DFT results

## hR24-tungsten triboride
DFT (r2SCAN) results
phonon resistivity ρ_ph perpendicular to c at T = 300 K: 15.65 μΩ-cm
phonon-limited resistivity along the c axis at 300 K: 13.84 μΩ-cm
electron-phonon coupling constant λ: 0.197
mean free path l_e of conduction electrons at 300 K: 22.86 nm

## Ta2CuAl in #139
DFT (PBEsol) results
elastic modulus C13: 145.5 GPa
elastic modulus C33: 220.2 GPa
elastic modulus C44: 133.1 GPa
intraband plasma frequency ω_p (isotropic average): 5.379 eV
free-carrier plasma energy in the ab plane: 6.218 eV
Drude plasma frequency for light polarized along c: 3.081 eV

## KZrF5 in Immm, -1% biaxial strain in the (001) plane
DFT (PBEsol) results
lowest zone-centre optic mode frequency (negative when imaginary): 32.18 cm^-1
average ε_∞: 1.951
zero-frequency electronic refractive index (directional average): 1.397

## cubic cadmium selenide in #216, uniaxially strained by +3% along [110], zero transverse strain
PBE0 results
calculated energy gap: 2.01 eV
measured: unstrained CdSe (zincblende, F-43m): band gap = 1.7 eV (300 K)